Simulation summary

RPBE + transition-state theory with a kT/h prefactor run on regular near-interface Si–Si bond in SiO₂/Si(001) model 2, 1.9 Å into the Si from interface 1, total charge 0, reaction: Si-Si + NH3 → Si-NH2 + H-Si (remark: one path at one site in one model; an end point may not be fully relaxed; more than one step, with one saddle converged; not checked against measurements) finished: log10 of the zero-point-corrected reverse rate per second (at 125 °C) = -9.3, log10 of the zero-point-corrected reverse rate per second (at 400 °C) = 0.0